Calculations on SrScIn [P4/nmm] with OFR2 (remark: doubtful: it includes the strain energy of another functional's geometry) yield a formation energy of -0.39 eV per atom.

Calculations on Ta4NbV3W4Mo4 [Amm2] with DFT-PBEsol yield a formation energy of -0.09 eV per atom.

Calculations on Cu$_2$PtFe [I$\bar{4}$m2, no. 119] with vdW-DF-C09 (remark: doubtful: it includes the strain energy of another functional's geometry) yield a formation energy of -0.03 eV per atom.

Calculations on CuMgNaF$_6$ [P312, no. 149] with hybrid DFT (HSE06) yield a formation energy of -2.58 eV per atom.

With PET-MAD-S 1.6 (machine-learned potential), we obtain for AlBAs$_2$ [R3m, no. 160] a formation energy of -0.14 eV per atom.

With hybrid DFT (HSE06), we obtain for AgFe$_2$S$_3$ [Cmce, no. 64] a formation energy of 0.16 eV per atom.

Calculations on AgPdZr [P6$_3$/mmc, no. 194] with hybrid DFT (HSE06) (remark: doubtful: it includes the strain energy of another functional's geometry) yield a formation energy of -0.47 eV per atom.

Calculations on a sheet of NbMoSe2Te2 [Cm] (1 layer) with rev-vdW-DF2 yield a formation energy of -0.43 eV per atom.

Calculations on MgSrH$_4$ [Cmc2$_1$, no. 36] with DFT-PBEsol yield a formation energy of -0.43 eV per atom.

With PET-OMAD-S (machine-learned potential), we obtain for CuNaBrI [P3m1, no. 156] a formation energy of -0.86 eV per atom.

With SevenNet-0 (machine-learned potential), we obtain for HPbOI [Pnma] a formation energy of -1.04 eV per atom.

With rev-vdW-DF2, we obtain for Hf3Zr2Se10 [C2/m] (remark: doubtful: it includes the strain energy of another functional's geometry) a formation energy of -1.39 eV per atom.